Calculated properties

Ag2AuIn [P4/mmm] / r2SCAN / D_calc 11.68 g/cm³ / average nearest-neighbor distance ⟨d_NN⟩ 2.906 angstrom / a-axis lattice constant 3.098 angstrom / lattice parameter c 7.815 angstrom / average Ag-site bond length (13 nearest neighbors) 3.047 angstrom
Be5Zn [F-43m] / r2SCAN / D_calc 3.403 g/cm³ / average nearest-neighbor distance ⟨d_NN⟩ 2.236 angstrom / a-axis lattice constant 5.996 angstrom / average Zn-site bond length (16 nearest neighbors) 2.514 angstrom
Cu2MgSSe3Sn [Cm] / r2SCAN / D_calc 4.842 g/cm³ / average nearest-neighbor distance ⟨d_NN⟩ 2.383 angstrom / a-axis lattice constant 8.094 angstrom / b-axis lattice constant 8.106 angstrom / lattice parameter c 6.928 angstrom / cell angle beta (conventional cell) 125.6 degrees
PtTa7 [I4/mmm] / r2SCAN / D_calc 17.33 g/cm³ / average nearest-neighbor distance ⟨d_NN⟩ 2.809 angstrom / a-axis lattice constant 4.612 angstrom / lattice parameter c 13.17 angstrom / Ta-site bond distance averaged over the first neighbor shell 2.985 angstrom